We ran r²SCAN on diffusion of the pair of substitutional Nb and a vacancy on Ni sites along the Σ5 (310)[001] symmetric tilt grain boundary in CsCl-type NiAl (remark: not checked against measurements) and found that its defect formation energy at the boundary minus that of the same defect in bulk NiAl is -2.37 eV.